compound & space group & system & method & result \\
\hline
orthorhombic ScNbF$_8$ & Amm2 & - & DD-RSH-CAM & E$_{onset}$ (α = 10 μm⁻¹) 10.22 eV; R at 589 nm 4.318 %; refractive index n (λ = 589 nm) 1.525; extinction coefficient at 589 nm 0.000; refractive index n (λ = 193 nm) 1.608; extinction coefficient at 193 nm 0.000 \\
tetragonal Pb$_2$TeSe & P4/mmm & - & r2SCAN & atomic volume 29.3 Å³ per atom \\
cubic Sr$_2$Au$_6$In & Fm$\bar{3}$m & at 1.5 GPa & SCAN & DOS within ~0.2 eV of E$_F$ 0.219 states/eV per atom \\
tetragonal Sr$_2$PtCoSi$_2$ & P$\bar{4}$m2 & - & MS-PBEl & atomic volume 24.2 Å³ per atom \\
monoclinic dibromogermane & C2/m & - & rVV10 & atomic volume 23.3 Å³ per atom \\
orthorhombic HfV$_2$N & Cmmm & in the HfTi$_2$N lattice & PBEsol+DMFT & largest long-lived d-shell local moment in the paramagnetic state 0.503 Bohr magnetons; largest equal-time local magnetic moment of any d shell 1.943 Bohr magnetons; quasiparticle mass enhancement factor m*/m$_b$ 1.513 \\
SnGe2SSe5 & Cm & - & LAK & computed VBM–CBM gap 0.79 eV \\
rhombohedral Ni$_2$AuSn$_4$ & R$\bar{3}$m & +1.2% biaxial strain parallel to (11$\bar{2}$0) & PET-MAD-S 1.6 (machine-learned potential) & atomic volume 20.0 Å³ per atom \\
Sr2BiSbO4BrCl & Pm & at 8 GPa & HSE06 & longest Cl–neighbour distance in the first coordination sphere 3.002 angstrom; ΔV/V$_0$ -14.16 % \\
tetragonal Ca$_2$Ni$_4$AgSb$_3$ & P$\bar{4}$m2 & - & HISS & DOS within ~0.2 eV of E$_F$ 0.374 states/eV per atom \\
tetragonal Pt$_2$Cd$_2$SeTe$_3$ & I4/mmm & - & PET-MAD-S 1.6 (machine-learned potential) & C$_{44}$ 8.36 GPa; Poisson's ratio (Voigt–Reuss–Hill average) 0.371 \\
orthorhombic RbNaAuBr$_4$ & Pmmm & - & LDA & ΔH$_f$ -1.31 eV per atom \\
tetragonal niobium(II) oxide & P4/nmm & - & LAK & DOS within ~0.2 eV of E$_F$ 0.736 states/eV per atom; average Fermi velocity 3.115 10⁵ m/s \\
monoclinic SiC$_2$O$_4$ & C2/c & - & r2SCAN+rVV10 & ΔH$_f$ -1.17 eV per atom \\
orthorhombic AgTeS$_2$ & Pmn2$_1$ & - & HSE06 & DOS within ~0.2 eV of E$_F$ 0.116 states/eV per atom \\
orthorhombic C$_3$H$_5$Br$_5$NNb & Pna2$_1$ & - & HSE06+D3(BJ) & softest optical mode frequency at q = 0 (negative if unstable) 13.71 cm-1 \\